Within PET-MAD-S 1.6 (machine-learned potential), AlGa4N5 (I-4) is found to have a volume of 11.2 Å³/atom.
Within r2SCAN, O substituting for B in V5B2Si (Fmmm) (1 in 8) is found to have a density of states within about 0.4 eV of the Fermi level of 0.371 states/eV per atom.
Within PBEsol, N5Ti4Zr(001) surface (Immm) (film 15.1 angstroms in thickness) is found to have a surface energy of 2.91 J/m2.
Within PBE, ClIn(001) surface (Cmcm) (film 20.3 angstroms in thickness) is found to have a surface energy of 0.10 J/m2.
Within PBE+D3(BJ), wurtzite AlP(10-10) surface (P63mc) (film 10.0 angstroms in thickness) (remark: doubtful: it includes the strain energy of another functional's geometry) is found to have a surface energy of 1.03 J/m2.
Within PBEsol, a neutral As vacancy (site 2 of 2) in Al4PSbAs2 (I-4) (32-atom cell) (remark: doubtful: the moment doesn't fit the electron count, so bands are partly filled on this k-mesh) is found to have a net spin moment of the cell of 0.849 μB and a largest spin moment on one atom of 0.029 μB.
Within PET-OMAD-S (machine-learned potential), a Sn substitutional on Si (10-fold site) in CoNiSi4 (R-3m) (on 1 of 16 sublattice sites) is found to have a substitution energy of 1.66 eV.
Within r2SCAN, SeTeZn2 (R3m) is found to have a lattice constant a of 4.170 Å, a lattice constant c of 20.41 Å, a density of 5.467 g/cm³, a mean distance to the nearest neighbour of 2.504 Å and a shortest distance between two atoms of 2.451 Å.